DFT results

We ran r2SCAN+rVV10 on r2SCAN geometries on the recoil ejection of HfF from the surface of rearranged form of amorphous HfO2 with F, then modified (O replaced by 2 F: 1.7 per nm²) (kick along the outward normal to the group HfF as a whole, which has 5 Hf-O and 2 Hf-F bonds to the surface and whose Hf lies 3.35 Å below the highest atom, 1.19 nm² cell at 0 K) (remark: not checked against measurements; a learned potential made the glass) and found that its unrelaxed removal energy of neutral HfF (all atoms fixed) is 20.79 eV.